r2SCAN meta-GGA predicts that Ir_Sb^0 (4-fold site) in Sr2IrRh4Sb3 in P-4m2 (30-atom simulation cell, with respect to the elemental phases) has an E_form of 2.30 eV.